Calculations on substitutional S on the O site near the interface of amorphous HfO<sub>2</sub> on monolayer MoS<sub>2</sub> (6.0 Å from interface 1 in a-HfO<sub>2</sub>, coordinated by 3 Hf) with HSE06+D3(BJ) (remark: one site in one model; this method missed its lab check) yield an isotropic part of the 33S hyperfine tensor at the atom with the largest spin, charge state +1 of 40.2 MHz.